DFT results

When a surface O atom (bonded to H and Si, and to Al of the adsorbate; 3.3 Å below the adsorbate-free surface's top heavy atom) beside intact adsorbed AlCl3 on α-cristobalite SiO2(101) with 2.4 OSiMe3 and 2.4 OH per nm² (coverage 0.61 per nm²) is calculated with HSE06 ΔSCF on r2SCAN+rVV10 geometries (remark: its lab check passed, but had no case like this; one of several forms of this termination), the O 1s XPS binding energy referred to the vacuum level of the surface before adsorption and calibrated to a single measured peak is 539.66 eV and the O 1s CLS relative to the substrate component is 2.44 eV.

We ran r2SCAN ΔSCF on r2SCAN+rVV10 geometries on a surface O atom (bonded to 3 Hf, and to Zr of the adsorbate; 1.3 Å below the adsorbate-free surface's top heavy atom) beside the adsorbed product of the step O-H* + Zr(NMe2)4 → O-Zr(NMe2)3* + HNMe2 on OH-terminated m-HfO<sub>2</sub>(-111) (terminal OH: 2.3 nm⁻², bridging OH: 2.3 nm⁻²) (adsorption density 0.76 nm⁻²) (remark: its lab check passed, but had no case like this; the product may have lower forms) and found that its O 1s XPS binding energy referred to the vacuum level of the surface before adsorption and calibrated to a single measured peak is 535.08 eV, its O 1s CLS relative to the substrate component is -0.12 eV, its O 1s XPS shift due to initial-state effects, measured from the substrate's own peak is -0.09 eV and its final-state (screening) contribution to the O 1s binding energy shift from the substrate line is -0.03 eV.

We ran RPBE ΔSCF on r2SCAN+rVV10 geometries on a surface O atom (bonded to Ir, and to Ta of the adsorbate; 0.7 Å above the adsorbate-free surface's top heavy atom) beside intact adsorbed TaCl5 on Ir(111), with a quarter layer of O in fcc hollows (2×2) (coverage 0.98 per nm²) (remark: its lab check passed, but had no case like this; at best metastable, as a reacted form is lower; a bond of the surface opens) and found that its O 1s XPS peak position on a Fermi-referenced binding-energy scale calibrated with one measured line is 529.82 eV.

We ran r2SCAN ΔSCF on r2SCAN+rVV10 geometries on a surface O atom (bonded to Ru, and to C of the adsorbate; 0.8 Å above the adsorbate-free surface's top heavy atom) beside reacted PhSH (split into C6H5S (on O and Ru) and H (on Ru)) on Ru(0001), with a quarter layer of O in hcp hollows (2×2) (coverage 0.99 per nm²) (remark: its lab check passed, but had no case like this; other products may be lower) and found that its O 1s XPS peak position on a Fermi-referenced binding-energy scale calibrated with one measured line is 529.67 eV.

We ran PBEsol ΔSCF on r2SCAN+rVV10 geometries on an O atom (bonded to H and C, and to Al of the surface) of intact adsorbed MeOH on amorphous Al2O3 with 7.2 F per nm² (coverage 0.90 per nm²) (remark: its lab check passed, but had no case like this; one small patch, and a learned potential made the glass; the surface is metastable, as it has a lower form) and found that its O 1s XPS binding energy referred to the vacuum level of the surface before adsorption and calibrated to a single measured peak is 541.42 eV and its O 1s CLS relative to the substrate component is 3.68 eV.

When an O atom (bonded to C, and to Mg of the surface; accepting an H bond from O) of intact adsorbed acetylacetone (enol) on bare MgO(100) (coverage 0.71 per nm²) is calculated with HSE06 ΔSCF on r2SCAN+rVV10 geometries (remark: at best metastable, as a reacted form is lower; less sure, as electrons probably drifted into a level that the hole pulls down), the O 1s XPS binding energy referred to the vacuum level of the surface before adsorption and calibrated to a single measured peak is 537.06 eV and the O 1s CLS relative to the substrate component is 3.36 eV.

We ran HSE06 ΔSCF on r2SCAN+rVV10 geometries on a surface O atom (bonded to H and Zn, and to Zn of the adsorbate; accepting an H bond from O; 0.6 Å above the adsorbate-free surface's top heavy atom) beside the adsorbed product of the step O-ZnEt* + O3 → O-Zn(CH2CH2-OOOH)* (earlier: ZnEt2 binds at O-H and loses Et as C2H6) on hydroxylated (0001) surface of wurtzite ZnO with 5.6 bridging OH groups per nm² (adsorption density 0.92 nm⁻²) (remark: its lab check passed, but had no case like this; the slab has an unscreened polarization field; the slab's own field lowers the top's lines by roughly 0.2 eV against the substrate's; the product may have lower forms) and found that its O 1s XPS binding energy referred to the vacuum level of the surface before adsorption and calibrated to a single measured peak is 534.84 eV and its O 1s CLS relative to the substrate component is 1.73 eV.

When a surface O atom (bonded to 2 Mo, and to Si of the adsorbate; 0.5 Å above the adsorbate-free surface's top heavy atom) beside reacted Si(OEt)4 (split into C6H15O3Si (on Mo and O) and C2H5O (on Mo)) on 0.5 ML O(3-fold hollow)/Mo(110)-(2×1) (adsorption density 0.89 nm⁻²) is calculated with r2SCAN ΔSCF on r2SCAN+rVV10 geometries (remark: its lab check passed, but had no case like this; other products may be lower), the O 1s XPS peak position on a Fermi-referenced binding-energy scale calibrated with one measured line is 531.22 eV.

When an O atom (bonded to H and C; donating an H bond to O) of intact adsorbed acetylacetone (enol) on adsorbate-free β-Si<sub>3</sub>N<sub>4</sub>(0001) (adsorption density 0.67 nm⁻²) is calculated with PBEsol ΔSCF on r2SCAN+rVV10 geometries (remark: its lab check passed, but had no case like this; the surface is metastable, as it has a lower form; at best metastable, as a reacted form is lower; less sure, as electrons probably drifted into a level that the hole pulls down), the O 1s XPS binding energy referred to the vacuum level of the surface before adsorption and calibrated to a single measured peak is 539.70 eV.

We ran RPBE ΔSCF on r2SCAN+rVV10 geometries on an O atom (in OS; bonded to S, and to Cu of the surface) of reacted SOCl2 (split into OS (on Cu) and 2 × Cl (on Cu)) on adsorbate-free Cu (111) facet (adsorption density 1.14 nm⁻²) (remark: other products may be lower) and found that its O 1s XPS peak position on a Fermi-referenced binding-energy scale calibrated with one measured line is 529.51 eV.

We ran PBEsol ΔSCF on r2SCAN+rVV10 geometries on a surface O atom (bonded to 2 Ga, and to Hf of the adsorbate; 0.2 Å below the adsorbate-free surface's top heavy atom) beside intact adsorbed HfCp(NMe2)3 on pristine surface of amorphous InGaZnO<sub>4</sub> (adsorption density 0.86 nm⁻²) (remark: its lab check passed, but had no case like this; one small patch, and a learned potential made the glass) and found that its O 1s XPS binding energy referred to the vacuum level of the surface before adsorption and calibrated to a single measured peak is 536.01 eV and its O 1s CLS relative to the substrate component is -0.08 eV.

When a surface O atom (bonded to H and Si, and to Al of the adsorbate; level with the adsorbate-free surface's top heavy atom; one of 3 alike) beside intact adsorbed AlCl3 on 4H-SiC(0001), with one OH on each top Si atom (coverage 1.02 per nm²) is calculated with HSE06 ΔSCF on r2SCAN+rVV10 geometries (remark: its lab check passed, but had no case like this; an idealized termination), the O 1s XPS binding energy referred to the vacuum level of the surface before adsorption and calibrated to a single measured peak is 537.73 eV.